When a t-Hf0.5Zr0.5O2 (001) slab in vacuum (P42/nmc, 6 cation layers) (Miller indices w.r.t. a = 3.6, b = 3.6, c = 5.2 Å, alternating Hf/Zr planes, free in-plane lattice, areas normalized to the unrelaxed cut, clean) is calculated with r²SCAN+rVV10 (remark: this method missed its lab check; the film left that phase as it relaxed, and what it became depends on the search), the change from the bulk in the spacing between cation layers 1 and 2 (counted from the surface, mean of both faces) is -6.2 %, the change from the bulk in the spacing between cation layers 2 and 3 (counted from the surface, mean of both faces) is 10.2 % and the change from the bulk in the spacing between cation layers 3 and 4 (counted from the surface, mean of both faces) is -6.8 %.
We ran r²SCAN+rVV10 on an unsupported (110) nanosheet of 10 cation layers taken from cubic rock-salt ZnO (Fm-3m) (double-sided adsorption, 3 H2O per side per (2×2) cell of 51 Å²) (remark: not checked against measurements) and found that its change from the bulk in the spacing between cation layers 1 and 2 (counted from the surface, mean of both faces) is 8.0 %, its change from the bulk in the spacing between cation layers 2 and 3 (counted from the surface, mean of both faces) is -2.5 %, its change from the bulk in the spacing between cation layers 3 and 4 (counted from the surface, mean of both faces) is 1.4 %, its change from the bulk in the spacing between cation layers 4 and 5 (counted from the surface, mean of both faces) is -0.9 % and its change from the bulk in the spacing between cation layers 5 and 6 (counted from the surface, mean of both faces) is 0.7 %.